Within SOGGA, a (001) film of ZrMnGe (about 14 Å thick (on the ordered crystal's own axes)) is found to have a theoretical band gap of 0.00 eV.
A (110) slab of W$_{6}$Ag (film thickness ~8 Å, {521}-oriented with respect to the parent cubic axes) was studied in HSE06 hybrid DFT, where its theoretical band gap equals 0.00 eV.
Within HISS, monoclinic TeSe$_{2}$ (C2, no. 5) is found to have a theoretical band gap of 1.84 eV.
Within DFT (PBEsol), CaNi3PdGa6 (Amm2) is found to have a theoretical band gap of 0.00 eV.
Within HSE12s, tetragonal La$_{4}$PS$_{3}$ (I4/mmm, no. 139) is found to have a theoretical band gap of 0.00 eV.
Within WC, a (110) slab of monoclinic Sr$_{3}$NiAg (C2/m, no. 12) (12.0 Å slab) is found to have a theoretical band gap of 0.00 eV.
A sheet of HfSn2Se6 (P-31m) (3 layers) was studied in HSE06+D3, where its theoretical band gap equals 1.12 eV.
A (110) slab of cubic KBaSb (F-43m, no. 216) (17.3 Å slab) was studied in HISS, where its theoretical band gap equals 1.46 eV.
Within HSE06 hybrid DFT, triclinic Pd$_{4}$NiPt (P1, no. 1) is found to have a theoretical band gap of 0.00 eV.
Within HISS, BaPd2Zn2 (Fmmm) is found to have a theoretical band gap of 0.00 eV.
Within optB86b-vdW, a (11-20) slab of rhombohedral RuRh$_{2}$Pd (R-3m, no. 166) (8.0 Å slab) is found to have a theoretical band gap of 0.00 eV.
A (0001) slab of rhombohedral Co$_{3}$Al$_{4}$ (R-3m, no. 166) (19.2 Å slab) was studied in HSE03, where its theoretical band gap equals 0.00 eV.
A (100) slab of orthorhombic ScTe$_{2}$ (Immm, no. 71) (11.7 Å slab) was studied in HISS, where its theoretical band gap equals 0.00 eV.
Within HSE06 hybrid DFT, tetragonal LaPdSi (I4$_{1}$md, no. 109) is found to have a theoretical band gap of 0.00 eV.
A (110) slab of cubic V$_{2}$Al$_{3}$ (P4$_{1}$32, no. 213) (9.4 Å slab) was studied in MVS, where its theoretical band gap equals 0.00 eV.
Within HSE06 hybrid DFT, a (100) slab of tetragonal iridium monoboride (IrB) (P4/nmm, no. 129) (12.8 Å slab) is found to have a theoretical band gap of 0.00 eV.
Within HSE06 hybrid DFT, monoclinic Nb$_{4}$CuNiAl$_{6}$ (P2/m, no. 10) is found to have a theoretical band gap of 0.00 eV.
monoclinic Hg$_{2}$AlGa$_{3}$Se$_{4}$Te$_{4}$ (C2, no. 5) was studied in DFT (PBEsol), where its theoretical band gap equals 0.72 eV.
orthorhombic Sc$_{2}$LiAgHf$_{2}$Se$_{8}$ (Imm2, no. 44) was studied in LAK, where its theoretical band gap equals 1.11 eV.
The (100) surface of Ti5AlPb2 (I4/mcm) (10.6 Å film) was studied in r2SCAN+SOC, where its theoretical band gap equals 0.00 eV.
Within r2SCAN meta-GGA, a (11-20) slab of hexagonal LiAgC$_{2}$ (P-6m2, no. 187) (9.4 Å slab) is found to have a theoretical band gap of 1.76 eV.
orthorhombic WPd$_{4}$Au (Pmmm, no. 47) was studied in HSE06 hybrid DFT, where its theoretical band gap equals 0.00 eV.
Within DFT-LDA, a (110) slab of tetragonal BaSrTe$_{2}$ (P4/mmm, no. 123) (10.2 Å slab) is found to have a theoretical band gap of 1.67 eV.
Within r2SCAN meta-GGA, orthorhombic BaRhIn$_{2}$ (Cmcm, no. 63) is found to have a theoretical band gap of 0.00 eV.